1. low-density amorphous structure of InGaZnO4 at 5.24 grams per cubic centimetre, In atom (neighbours O at 2.10, 2.15, 2.18, 2.27 and 2.33 Å; nearest metal Ga at 2.92 Å; 2.03 Å from the defect) at an O vacancy (charge +1; the missing O was bonded to 2 In and 1 Zn; nearest metals In at 2.0 Å, In at 2.0 Å, Zn at 2.2 Å, Zn at 3.1 Å and Ga at 3.1 Å): LAK on r²SCAN geometries (remark: not checked against measurements; a learned potential made the glass; the isotropic part lacks core polarization; this form is never the stable one in HSE06) isotropic ¹¹⁵In hyperfine coupling 885 MHz, principal ¹¹⁵In hyperfine value (smallest in size) 848 MHz, principal ¹¹⁵In hyperfine value (middle in size) 850 MHz, principal ¹¹⁵In hyperfine value (largest in size) 958 MHz